CaCd2O3 (space group P-3m1, #164) was studied in r2SCAN, where its splitting of the top two valence bands equals 0.00 eV. LaPdZn3 (space group Cmcm, #63) was studied in r2SCAN, where its bulk modulus K equals 83 GPa.